DFT results

PBEsol on r2SCAN geometries gives an Au atom inserted into amorphous Ti47N33O20 (relaxation started from the biggest holes in the network, averaged over sites) (remark: the same calculation in r2SCAN missed its lab check; a learned potential made the glass; other atoms move most in some hops; single hops understate the barrier to diffusion) a barrier of the easiest single hop of 1.47 eV and a solution energy at the easiest hop's saddle (against bulk Au) of 3.02 eV.
PBEsol on r2SCAN geometries predicts that an Nb atom inserted into amorphous ZrB2 (relaxation started from the biggest holes in the network, averaged over sites) (remark: the same calculation in r2SCAN missed its lab check; a learned potential made the glass; single hops understate the barrier to diffusion) has a barrier of the easiest single hop of 1.96 eV and a solution energy at the easiest hop's saddle (against bulk Nb) of 2.21 eV.
RPBE on r2SCAN geometries gives an Y atom inserted into amorphous Zr41Si11N48 (relaxation started from the biggest holes in the network, averaged over sites) (remark: the same calculation in r2SCAN missed its lab check; a learned potential made the glass; other atoms move most in some hops; single hops understate the barrier to diffusion) a barrier of the easiest single hop of 1.63 eV.
RPBE on r2SCAN geometries gives an In atom inserted into amorphous Ta50N32O18 (relaxation started from the biggest holes in the network, averaged over sites) (remark: the same calculation in r2SCAN missed its lab check; a learned potential made the glass; some hops don't start from their lowest state; single hops understate the barrier to diffusion) a barrier of the easiest single hop of 2.28 eV and a solution energy at the easiest hop's saddle (against bulk In) of 4.52 eV.